DFT results

At the r2SCAN level, Ta$_4$NiGe in I422 shows a real dielectric function ε$_1$(633 nm) of 3.1 and a dielectric loss factor ε″ at 633 nm wavelength of 19.
At the r2SCAN level, Mn$_2$IrSi in F$\bar{4}$3m shows a real dielectric function ε$_1$(633 nm) of 8.3 and a dielectric loss factor ε″ at 633 nm wavelength of 17.
At the r2SCAN level, TaCrB in Pnma shows a real dielectric function ε$_1$(633 nm) of 6.7 and a dielectric loss factor ε″ at 633 nm wavelength of 23.
According to r2SCAN, Sm$_2$Zn$_6$Ge$_3$ in P$\bar{6}$2m has a real dielectric function ε$_1$(633 nm) of 18 and a dielectric loss factor ε″ at 633 nm wavelength of 40.
According to r2SCAN, Ca$_3$PtAl$_3$Ge$_2$ in P$\bar{6}$2m has a real dielectric function ε$_1$(633 nm) of 6.8 and a dielectric loss factor ε″ at 633 nm wavelength of 19.
At the r2SCAN level, La$_5$NbN$_6$ in C2/m shows a real dielectric function ε$_1$(633 nm) of 5.8 and a dielectric loss factor ε″ at 633 nm wavelength of 3.1.
According to r2SCAN, Sr$_2$PtSn$_3$ in Cm has a real dielectric function ε$_1$(633 nm) of 4.6 and a dielectric loss factor ε″ at 633 nm wavelength of 23.
According to r2SCAN, CaPtCuSi$_2$ in I$\bar{4}$m2 has a real dielectric function ε$_1$(633 nm) of -6.2 and a dielectric loss factor ε″ at 633 nm wavelength of 10.